ordered Ga$_{0.5}$Al$_{0.5}$N (Pna2$_1$, #33)
functional: r2SCAN+rVV10
shear modulus: 122 GPa
Young's modulus: 306 GPa

KMg2BiSe (Pnma)
functional: HSE06+D3
magnetic moment: 0.00 μB per atom

Zn$_2$LiBS$_4$ (I$\bar{4}$, #82)
functional: r2SCAN
electron effective mass: 0.43 electron masses

ZnCo$_8$V$_{12}$Si$_3$ (R$\bar{3}$m, #166)
functional: r2SCAN
density: 6.96 g/cm³
energy above competing phases: 125 meV/atom
cohesive energy: 4.76 eV/atom
states at Fermi level: 0.70 per eV per atom

SrO$_3$ (Aea2, #41), Rb-on-Sr substitution (RbSr)
functional: the study of a defect (r2SCAN, along one configuration coordinate)
defect's Huang-Rhys factor: 13.5
room-temperature width of the acceptor's emission band: 0.79 eV

Ag$_3$SbSe$_2$S$_2$ (C2, #5), (001) face
functional: r2SCAN+rVV10
surface energy: 0.39 J/m²

ZrPtSn (F-43m)
functional: vdW-DF3-opt2
magnetic moment: 0.00 μB per atom

AlGeO₆Ta (P4₂nm)
functional: r2SCAN+rVV10
bulk modulus: 251 GPa

Ir2Si (Pnma)
functional: r2SCAN
magnetic moment: 0.00 μB per atom

Cu5InSi2Se8 (C2), (001) surface
functional: r2SCAN
surface energy: 0.36 J/m²

half-Heusler SnPtTi (F$\bar{4}$3m, #216)
functional: r2SCAN+rVV10
formation energy: -0.93 eV per atom

Ra6SbAs2 (C2/m)
functional: r2SCAN+D4
volume: 60.1 Å³ per atom

CuNiSr (P$\bar{3}$m1, #164)
functional: r2SCAN+rVV10
bulk modulus: 39 GPa

LiGaTe2 (P3m1)
functional: r2SCAN+rVV10
volume: 28.8 Å³ per atom

V4Ni12Cu3Zn (P21/m)
functional: r2SCAN
density: 8.75 g/cm³
energy above competing phases: 19 meV/atom
cohesive energy: 4.56 eV/atom
states at Fermi level: 0.56 per eV per atom

Mo$_6$K$_2$Se$_3$S$_3$ (P$\bar{6}$, #174)
functional: a learned potential, on slabs that it relaxed and DFT didn't
mean surface energy of the equilibrium shape, from slabs that a learned potential relaxed and DFT didn't: 0.39 J/m²
share of the equilibrium shape on its main form of face, from slabs that a learned potential relaxed and DFT didn't: 84 %
flatness of the equilibrium shape, from slabs that a learned potential relaxed and DFT didn't: 1
elongation of the equilibrium shape, from slabs that a learned potential relaxed and DFT didn't: 4.26
sphericity of the equilibrium shape, from slabs that a learned potential relaxed and DFT didn't: 0.74

Th$_2$La$_3$Si$_3$C (P6$_3$/mcm, #193), (21$\bar{3}$0) face
functional: r2SCAN
surface energy: 1.01 J/m²

TiGaScZnO$_6$ (P$\bar{1}$, #2)
functional: r2SCAN
electronic permittivity by r2SCAN: 4.36

LiMg26Se26I (F-43m)
functional: HSEsol
magnetic moment: 0.00 μB per atom

Ru$_5$WSc$_2$B$_2$ (P4/mbm, #127), (311) face
functional: r2SCAN
work function: 4.27 eV

SbAsSeS2 (Pnma)
functional: r2SCAN+D4
density: 4.48 g/cm³
energy above competing phases: 26 meV/atom

Bi$_2$SeS$_2$ (Pnma, #62)
functional: r2SCAN+rVV10
density: 7.00 g/cm³
energy above competing phases: 13 meV/atom
cohesive energy: 3.23 eV/atom

NiYbGe (Pnma, #62), (101) face
functional: r2SCAN
remark: on (101), nearest to Ni and Yb
energy of CH4's fragments side by side in r2SCAN: 0.28 eV

InCa$_2$LiSi$_2$ (Pnma, #62)
functional: HSE06
computed least direct gap: 0.27 eV

Pt$_5$HfSb$_2$ (I4/mmm, #139)
functional: r2SCAN
shear modulus: 32 GPa
Young's modulus: 81 GPa

sodium indate (NaInO$_2$) (R$\bar{3}$m, #166)
functional: r2SCAN
electronic permittivity by r2SCAN: 3.57

MgCdTe2 (I-42d), Li on Mg's site
functional: the study of a defect (r2SCAN+rVV10, against HSE06's band edges, with one trapped carrier's self-interaction removed)
defect's formation energy in mid-gap, under the growth that favours it: 0.19 eV

In5Ga3N8 (P-4)
functional: G0W0 with spin-orbit coupling
computed band gap: 1.12 eV

Bi$_4$Sr$_9$Ba$_3$I$_6$Br$_6$ (P4/mmm, #123), (001) face
functional: r2SCAN
surface energy: 0.20 J/m²

NaC$_6$Sb$_3$ (P$\bar{3}$m1, #164)
functional: r2SCAN
density: 4.37 g/cm³
energy above competing phases: 59 meV/atom
states at Fermi level: 0.33 per eV per atom

WSc$_4$Lu$_2$N$_8$ (Cm, #8)
functional: r2SCAN
magnetic moment: 0.00 μB per atom

orthorhombic silicon disulfide
functional: r2SCAN+rVV10
formation energy: -0.75 eV per atom
measured: formation enthalpy -250.6 kJ/mol, or -0.8658 eV/atom (298 K)